DFT results

(101) surface of α-cristobalite SiO2 with 4.9 Q³ silanols/nm², band of the O-H stretch of hydrogen-bonded OH bonded to Hf and Si (one mode per cell) at the reacting site after the step O-Hf(C5H5)(OH)2* + H2O → O-Hf(OH)3* + CpH (earlier: HfCp(NMe2)3 binds at O-H and loses NMe2 as HNMe2, then H2O replaces the grafted group's NMe2 with OH, releasing HNMe2 (twice)), A_cell = 1.6 nm² by r2SCAN+rVV10 (remark: not checked against measurements; the product may have lower forms) → infrared intensity I_⊥ (per cell, field perpendicular to the surface plane) 150 km/mol